ωB97X-D3(BJ) gives the activated complex in the gas-phase addition reaction between MoO2Br2 and NH3 that gives Mo(NH2O)(OH)Br2 (triplet pathway, step 1 of 2) a hydrogen–nitrogen distance for the bond that the reaction cleaves of 1.01 Å, a Mayer bond index of the H-N bond that the reaction cleaves of 0.97, a H–O distance (bond formed in the reaction) of 2.15 Å, a Mayer bond index of the H-O bond that the reaction creates of 0.00, a N–O distance (bond formed in the reaction) of 4.15 Å and a Mayer bond index of the N-O bond that the reaction creates of 0.00.
ωB97X-D3(BJ) predicts that the reactant complex of the gas-phase reaction Hf(N(CH3)2)4 + SiH3NHSiH3 → Hf(N(SiH3)2)(N(CH3)2)3 + HN(CH3)2 (singlet; second reactant: a molecular model of an imide bridge; surface modeled: silicon nitride) has a H–N distance (bond formed in the reaction) of 2.94 Å and a Mayer bond index of the H-N bond that the reaction creates of 0.00.
ωB97X-D3(BJ) predicts that the formation of MoO(NH2)(OH)I2 from MoO2I2 and NH3 via gas-phase addition has a hydrogen–nitrogen distance across the broken bond in the product of 4.20 Å, a H-N Mayer BO (cleaved bond, product) of 0.00, a r(Mo–N) for the bond formed in the product of 1.91 Å, a BO_Mayer(Mo–N) of the new bond in the product of 1.29, a r(H–O) for the bond formed in the product of 0.96 Å and a BO_Mayer(H–O) of the new bond in the product of 0.94.
ωB97X-D3(BJ) predicts that the gas-phase reaction Ru(C2H5)Cp(CO)2 + cyclo[NHSiH2NHSiH2] → Ru(cyclo[NSiH2NHSiH2])Cp(CO)2 + C2H6 (second reactant: a molecular model of a silazane ring of two Si; surface modeled: silicon nitride) (remark: a structure keeps a stray imaginary mode) has a R_H–N (reacting bond in reactant 2) of 1.00 Å and a MBO of the reacting H–N bond in reactant 2 of 0.96.
ωB97X-D3(BJ) gives the entrance-channel complex of the gas-phase C6H5NH2 + Si(OH)(OSiH3)3 → H2O + Si(OSiH3)3(NHC6H5) reaction (singlet; second reactant: a molecular model of a lone silanol; surface modeled: silica) a hydrogen–nitrogen distance for the bond that the reaction cleaves of 1.01 Å, a Mayer bond index of the H-N bond that the reaction cleaves of 0.95, a silicon–oxygen distance for the bond that the reaction cleaves of 1.64 Å, a Mayer bond index of the Si-O bond that the reaction cleaves of 1.28, a H–O distance (bond formed in the reaction) of 2.23 Å and a Mayer bond index of the H-O bond that the reaction creates of 0.00.
ωB97X-D3(BJ) predicts that the gas-phase reaction NH3 + Si(OCH3)(OSiH3)3 → Si(OH)(OSiH3)3 + CH3NH2 (second reactant: a molecular model of a methoxy group; surface modeled: silica) has a H–N interatomic distance for the bond that reacts in the first reactant of 1.01 Å, a Mayer bond order in reactant 1 of the H–N bond involved in the reaction of 1.00, a R_C–O (reacting bond in reactant 2) of 1.42 Å, a MBO of the reacting C–O bond in reactant 2 of 0.87 and a net atomic charge of C in the second reactant from Hirshfeld analysis of -0.02 e.
ωB97X-D3(BJ) gives the transition state of the gas-phase reaction Si(CH3)3(N(CH3)2) + Si(NH2)4 → Si(CH3)3(NHSi(NH2)3) + HN(CH3)2 (singlet path; second reactant: a molecular model of an amino group; surface modeled: silicon nitride) a bond-forming H···N distance of 1.12 Å and a Mayer bond order of the forming H-N bond of 0.66.
ωB97X-D3(BJ) predicts that the reactant complex of the gas-phase reaction Ru(C2H5)Cp(CO) + Si(NH2)4 → RuH(NHSi(NH2)3)(C2H5)Cp(CO) (singlet; second reactant: a molecular model of an amino group; surface modeled: silicon nitride) has a hydrogen–nitrogen distance for the bond that the reaction cleaves of 1.01 Å, a Mayer bond index of the H-N bond that the reaction cleaves of 0.92, a Ru–H distance (bond formed in the reaction) of 2.62 Å, a Mayer bond index of the Ru-H bond that the reaction creates of 0.04, a Ru–N distance (bond formed in the reaction) of 2.17 Å and a Mayer bond index of the Ru-N bond that the reaction creates of 0.44.
ωB97X-D3(BJ) gives the product complex of the gas-phase silylation Nb((CH3)3CN)(N(CH3)2)3 + SiH4 → Nb((CH3)3CN)(N(CH3)2)2(SiH3) + HN(CH3)2 (singlet) a H–N distance (bond formed in the reaction) of 1.02 Å and a Mayer bond index of the H-N bond that the reaction creates of 0.93.
ωB97X-D3(BJ) gives the reactant complex of the gas-phase reaction Hf(N(CH3)2)4 + Si(NH2)4 → Hf(NHSi(NH2)3)(N(CH3)2)3 + HN(CH3)2 (singlet; second reactant: a molecular model of an amino group; surface modeled: silicon nitride) a H–N distance (bond formed in the reaction) of 2.68 Å and a Mayer bond index of the H-N bond that the reaction creates of 0.00.
ωB97X-D3(BJ) predicts that the reactant complex of the gas-phase reaction Si(CH3)2(N(CH3)2)2 + SiF(OH)(OSiH3)2 → Si(CH3)2(N(CH3)2)(OSiF(OSiH3)2) + HN(CH3)2 (singlet; second reactant: a molecular model of a silanol beside a fluoride; surface modeled: silica) has a H–N distance (bond formed in the reaction) of 1.68 Å and a Mayer bond index of the H-N bond that the reaction creates of 0.14.
ωB97X-D3(BJ) gives the MoOCl4···N2H4 reactant complex on the gas-phase addition pathway to Mo(NH2NH)(OH)Cl4 (in the singlet electronic state) a hydrogen–nitrogen distance for the bond that the reaction cleaves of 1.02 Å, a Mayer bond index of the H-N bond that the reaction cleaves of 0.95, a Mo–N distance (bond formed in the reaction) of 2.42 Å, a Mayer bond index of the Mo-N bond that the reaction creates of 0.42, a H–O distance (bond formed in the reaction) of 4.48 Å and a Mayer bond index of the H-O bond that the reaction creates of 0.00.
ωB97X-D3(BJ) gives the reactant complex of the gas-phase protolysis Cu(Me-amd) + HI → CuI + HMe-amd (singlet; HMe-amd: N,N'-dimethylacetamidine, Me-amd: N,N'-dimethylacetamidinate) a H–N distance (bond formed in the reaction) of 2.90 Å and a Mayer bond index of the H-N bond that the reaction creates of 0.00.
ωB97X-D3(BJ) predicts that the gas-phase addition MoO2(acac)2 + NH3 → MoO(acac)2(NH2)(OH) (acac: acetylacetonate) has a hydrogen–nitrogen distance across the broken bond in the product of 4.10 Å, a H-N Mayer BO (cleaved bond, product) of 0.00, a r(Mo–N) for the bond formed in the product of 1.94 Å, a BO_Mayer(Mo–N) of the new bond in the product of 1.25, a r(H–O) for the bond formed in the product of 0.99 Å and a BO_Mayer(H–O) of the new bond in the product of 0.90.
ωB97X-D3(BJ) predicts that the entrance-channel complex of the gas-phase MoO2Br2 + Si(NH2)(OSiH3)3 → MoO(NHSi(OSiH3)3)(OH)Br2 reaction (singlet; second reactant: a molecular model of an amino group on oxide; surface modeled: silicon oxynitride) has a hydrogen–nitrogen distance for the bond that the reaction cleaves of 1.01 Å, a Mayer bond index of the H-N bond that the reaction cleaves of 0.91, a Mo–N distance (bond formed in the reaction) of 2.36 Å, a Mayer bond index of the Mo-N bond that the reaction creates of 0.41, a H–O distance (bond formed in the reaction) of 3.40 Å and a Mayer bond index of the H-O bond that the reaction creates of 0.00.
ωB97X-D3(BJ) gives the product complex of the gas-phase reaction Hf(N(CH3)2)3Cp + Si(NH2)4 → Hf(NHSi(NH2)3)(N(CH3)2)2Cp + HN(CH3)2 (singlet; second reactant: a molecular model of an amino group; surface modeled: silicon nitride) a H–N distance (bond formed in the reaction) of 1.02 Å and a Mayer bond index of the H-N bond that the reaction creates of 0.91.